{"formula": "the reaction AlH(CH3)2* → Al(CH3)2* + H* on Al-terminated RuAl(100) precovered with 2.5 Me-amd per nm²", "case": "1.61 nm² cell, Me-amd: N,N'-dimethylacetamidinate", "xc": "RPBE//rev-vdW-DF2", "remark": "the clean surface's cell may differ in width", "transition-state destabilisation relative to the clean surface, both energies referenced to the gas (positive = less stable) [eV]": 1.07}
{"formula": "the reaction TiCpCl3* → Ti(cyclo[CCHCHCHCH])Cl3* + H* on Si-terminated C54-TiSi2(111) precovered with 17.6 Ti per nm²", "case": "1.36 nm² cell", "xc": "r2SCAN+rVV10//rev-vdW-DF2", "remark": "the same calculation in rev-vdW-DF2 missed its lab check on clean surfaces' barriers; only an estimate, as no saddle converged; it binds differently on the clean surface; further bonds break past the saddle", "transition-state destabilisation relative to the clean surface, both energies referenced to the gas (positive = less stable) [eV]": -4.61}
{"formula": "reaction Rh(C2H4)2(acac)* → Rh(CH3C(O)CHC(CH2)O)(C2H4)2* + H* on Rh(111) precovered with 10.2 O per nm²", "case": "1.57 nm² cell, acac: acetylacetonate", "xc": "rev-vdW-DF2", "remark": "this method missed its lab check on clean surfaces' barriers; it binds differently on the clean surface", "transition-state destabilisation relative to the clean surface, both energies referenced to the gas (positive = less stable) [eV]": 1.75}
{"formula": "the reaction Ru(CH3)Cp(CO)2* + O* → Ru(CH2)Cp(CO)2* + OH* on Ru(0001) precovered with 10.1 O per nm²", "case": "1.59 nm² cell", "xc": "optB88-vdW//rev-vdW-DF2", "remark": "the same calculation in rev-vdW-DF2 missed its lab check on clean surfaces' barriers; the barrier may be too high, as the path starts above the reactants' lowest state; the clean surface's cell may differ in width; it binds differently on the clean surface", "transition-state destabilisation relative to the clean surface, both energies referenced to the gas (positive = less stable) [eV]": 2.51}